{"compound": "Zr2SeS", "space_group": "Pc", "method": "RPA@r2SCAN", "ΔE_mix vs. I41md ZrS and I41md ZrSe [meV per atom]": 32.47}